Computed values

H interstitial near the amorphous Al2O3/amorphous InGaZn4O7 interface, d = 1.1 Å from interface 1 into a-Al2O3, bonding: 1 O (q = +1), 1 Ga + 1 Zn (q = -1) by r2SCAN meta-GGA (remark: one site in one model; one charge is only metastable; its depth differs with its charge; the same calculation in HSE06 missed its lab check) -> E(+1/-1) − EV, with EV of amorphous InGaZn4O7 2.68 eV
H interstitial near the amorphous HfO2/amorphous InGaZn4O7 interface, d = 2.7 Å from interface 1 into a-HfO2, bonding: 1 O (q = +1), 1 Ga + 1 Zn (q = -1) by r2SCAN meta-GGA (remark: one site in one model; one charge is only metastable; its depth differs with its charge; the same calculation in HSE06 missed its lab check) -> E(+1/-1) − EV, with EV of amorphous InGaZn4O7 2.54 eV